{"formula": "amorphous In-Zn oxide (In:Zn = 5:1)", "case": "In atom (bonded to 5 O; 3.78 Å from the defect) at an O vacancy (charge 0; the missing O was bonded to 3 In; nearest metals In at 1.6 Å, In at 1.9 Å, In at 2.1 Å, In at 3.6 Å and In at 3.6 Å)", "xc": "LAK on r2SCAN geometries", "remark": "such values missed their lab check, which had only other elements; a learned potential made the glass", "quadrupole coupling C_Q of ¹¹⁵In [MHz]": 229}